First-principles data

Task: estimate the DFT-HSE06 result for an O vacancy near the interface of amorphous HfO2 on amorphous InGaZn4O7 (1.8 Å into the amorphous InGaZn4O7 from interface 1) (remark: one site in one model; one charge is only metastable; the glass itself may hold the carrier; a lower structure may be missing; this method missed its lab check).
Answer: (+2/0) charge transition level above the VBM of amorphous InGaZn₄O₇ 3.13 eV

Task: estimate the HISS result for O-site N near the a-Al₂O₃/a-InGaZn₄O₇ interface (2.3 Å into the amorphous Al2O3 from interface 1, at a site bonded to 4 Al) (remark: one site in one model; a metastable level in HSE06; includes a wider rearrangement of the stack; not converged with the cell's size; the same calculation in HSE06 missed its lab check).
Answer: (+4/+3) charge transition level above the VBM of amorphous InGaZn₄O₇ 2.43 eV